Simulation summary

CH3C(C)CHC(C)CH3* → CH3C(C)CH* + CH3CC* on CN/Ru(0001) (CN precoverage = 2.0 nm⁻²), 1.02 nm² surface supercell by optB88-vdW//rev-vdW-DF2 (remark: not checked against measurements) -> reaction energy for separately adsorbed reactants and products 0.60 eV
a-InGaO (In:Ga = 1:1), O atom (bonded to 3 In and 1 Ga; 3.13 Å from the defect) at an O vacancy holding one H (charge +1; as H on metal; the missing O was bonded to 3 In; nearest metals In at 2.0 Å, In at 2.2 Å, In at 2.5 Å, Ga at 3.4 Å and In at 3.4 Å) by HSE06 on r2SCAN geometries (remark: such values missed their lab check; a learned potential made the glass) -> ¹⁷O QCC (C_Q) -2.48 MHz
amorphous 10:1:1 indium-gallium-zinc oxide, O atom (bonded to 4 In; 3.48 Å from the defect) at interstitial H (charge -1; as a hydroxyl; nearest metals In at 2.6 Å, In at 2.6 Å, In at 2.6 Å, In at 2.7 Å and In at 3.4 Å) by r2SCAN (remark: such values missed their lab check; a learned potential made the glass; it may ionize in a larger cell; metals trap two of the electrons, and in HSE06 such forms are almost never as stable as charge +1) -> ¹⁷O QCC (C_Q) 2.24 MHz, electric field gradient asymmetry parameter 0.72
polar Pca2₁ orthorhombic Hf0.5Zr0.5O2, film orientation (111), biaxial strain -2%, alloy model: one Hf16Zr16O64 SQS, domain state: single, tensor axes: 1 = long axis, 3 = P direction from the fluorite reference by LDA (remark: not checked against measurements) -> piezoelectric modulus e33 -2.11 C/m2, piezoelectric modulus e31 -0.99 C/m2, piezoelectric modulus e32 -1.66 C/m2, piezoelectric modulus e15 -0.11 C/m2, piezoelectric modulus e24 0.78 C/m2
NaCl-type tin antimonide, r²SCAN geometry by HSE06 + Boltzmann transport with a constant mean free path (remark: not checked against measurements; without dispersion, so weakly bound layers or chains may lie too far apart) -> three-axis average of the transverse orbital MR at a field-mean free path product of 100 T nm 0.91 %, three-axis average of the transverse orbital MR at a field-mean free path product of 1000 T nm 18 %, longitudinal orbital magnetoresistance Δρ/ρ at Bℓ = 100 T nm, averaged over three axes 0.14 %, longitudinal orbital magnetoresistance Δρ/ρ at Bℓ = 1000 T nm, averaged over three axes 5.0 %
an isolated pair of neutral Fe and Pd atoms, lowest electronic state found, head-on collision, by centre-of-mass energy by scalar-relativistic ωB97M-V (remark: not checked against measurements) -> turning-point distance for a collision energy of 1 eV 1.804 Å, turning-point distance for a collision energy of 3 eV 1.701 Å, turning-point distance for a collision energy of 10 eV 1.519 Å, turning-point distance for a collision energy of 30 eV 1.294 Å, turning-point distance for a collision energy of 100 eV 1.033 Å, turning-point distance for a collision energy of 300 eV 0.811 Å
Si (Fd-3m) with N on 1.56% of the Si sites (7.7×10²⁰ cm⁻³), periodic array of neutral dopants, at the undoped r2SCAN lattice, site symmetry 3m, no spin-orbit coupling by LAK on r2SCAN geometries (remark: not checked against measurements; another form is close in energy, and other methods may prefer it) -> energy shift on doping of the lowest component of the split valence band maximum in the majority-spin channel -0.067 eV, spectral weight carried by the lowest level split from the top of the valence band, for majority spin 61 %, shift due to doping of the second-lowest majority-spin level arising from the splitting of the valence band maximum (VBM) 0.108 eV, 2nd-lowest Ev sublevel spectral weight (majority spin) 28 %
c-silicon, N interstitial defect paired with a N interstitial defect, charge 0, C2h symmetry, local vibrational mode: the highest of 8, shared by the defect's N and N by HSE06 at r2SCAN's lattice -> harmonic mode frequency ω (64-site supercell, Brillouin zone sampled at one point) 1091 cm-1